Task: estimate the PBEsol on r²SCAN geometries result for an additional magnesium atom in the amorphous TiN matrix (seeded in the largest open-volume sites and relaxed, site-averaged) (remark: not checked against measurements; a learned potential made the glass).
Answer: solution energy relative to bulk Mg -0.15 eV

Q: What does transition-state theory on HSE06-D3(BJ)//r²SCAN+rVV10 give for the reaction [C2H3O2]* + Ru(dmbd)(CO)3 → [C2H3O2]Ru(dmbd)(CO)2* + CO (Ru(dmbd)(CO)3 = tricarbonyl(2,3-dimethylbutadiene)ruthenium) at a full inhibitor layer of acetic acid (bound by AcOH + OH* → C2H3O2* + H2O; 3.4 per nm²), less one molecule per cell, on amorphous SiO2 with 4.1 OH per nm² (1.45 nm² cell, gas at 10 Pa) (remark: not checked against measurements; one patch of a glass that a learned potential made; the slab has a lower form; with estimated vibrations)?
A: The Arrhenius activation energy for desorption of the gaseous product at 250 °C is 0.18 eV and the base-10 logarithm of the product desorption rate constant in s⁻¹ at 250 °C is 11.1.

Q: What does ωB97X-D3(BJ) give for gaseous BCl3(NHMe2)⁻ (doublet, in loosely held pieces, anion of: trichloro(dimethylamine)boron) (remark: the ion is at best metastable)?
A: The shortest B–Cl distance is 1.845 angstrom and the B–N distance is 3.345 angstrom.

Q: What does LC-ωPBE-D3(BJ)/SMD//B3LYP-D4 give for the aqueous cleavage of the Hf-N bond of Hf(NH2)3-NHHf(NH2)3 (a cluster model of a nitrogen-rich nitride of Hf) by H2O2 (keeping its O-O bond) (3 additional explicit water molecules, 1 M etchant, alternative to the lowest pathway found, incoming group binds to the metal first) (remark: this method missed its lab check; the metal has fewer neighbors than in many solids, so may react far more easily than its film; the metal may hold too few waters; ωB97M-V's barriers on metals are below measured ones; forms with a further bridge, which can be much lower, were left out)?
A: The Gibbs energy of activation at 25 °C taken as the largest increase from the reactants or any preceding minimum is 60.8 kJ mol⁻¹.

Task: estimate the DFT-r2SCAN result for an O atom (bonded to 4 In; 2.69 Å from the defect) at an O vacancy (charge 0; the missing O was bonded to 2 In and 1 Zn; nearest metals In at 1.7 Å, Zn at 1.8 Å, In at 1.9 Å, In at 3.3 Å and Zn at 3.3 Å) in amorphous oxide with a metal composition of In:Ga:Zn = 3:1:1 (remark: not checked against measurements; a learned potential made the glass; it may ionize in a larger cell; includes a lasting rearrangement of the glass; with the core hole its sign may differ).
Answer: initial-state ΔBE(O 1s) vs. the O mean in the defect-free film 0.34 eV and O 1s binding energy shift without final-state effects, relative to the same atom in the absence of the defect 0.14 eV

Task: estimate the r²SCAN+rVV10 result for a free-standing rutile (P42/mnm) TiO2(110) slab with 4 cation layers (2×1 lateral supercell (A = 38 Å²), top and bottom surfaces each carrying 2 HCl) (remark: not checked against measurements).
Answer: cation sublattice layer spacing L1–L2 (L1 at the surface, both faces averaged) 3.236 angstrom and cation sublattice layer spacing L2–L3 (L1 at the surface, both faces averaged) 3.273 angstrom

Task: estimate the r²SCAN+rVV10 result for In-Ta co-doped Pbcn Hf0.5Zr0.5O2 (12.5 cat.% In, 12.5 cat.% Ta) (0 GPa, Hf12Zr12In4Ta4O64 quasirandom supercell, single configuration) (remark: not checked against measurements).
Answer: calculated energy band gap (counting any defect levels) 4.47 eV

Q: What does scalar-relativistic ωB97M-V give for an isolated pair of neutral Tc and Ru atoms (lowest electronic state found, head-on collision, by centre-of-mass energy) (remark: not checked against measurements)?
A: The minimum approach distance at an energy of 1000 eV is 0.683 angstrom and the minimum approach distance at an energy of 3000 eV is 0.4843 angstrom.